## PtTi [Pnma]
rVV10 results
remark: doubtful: it includes the strain energy of another functional's geometry
energy difference ΔE with respect to the P213 phase: -100.7 meV per atom